Simulation summary

| Compound | Symmetry | System | Method | Remark | Result |
|---|---|---|---|---|---|
| rhombohedral Cu3AuSn6 | R-3m | -3% strain applied along the [0001] axis | hybrid DFT (HSE06) | - | theoretical band gap 0.00 eV |
| tetragonal Y4Pt4GaSn | P4/mbm | - | OFR2 | doubtful: it includes the strain energy of another functional's geometry | energy relative to the P4/m order -0.825 meV/atom |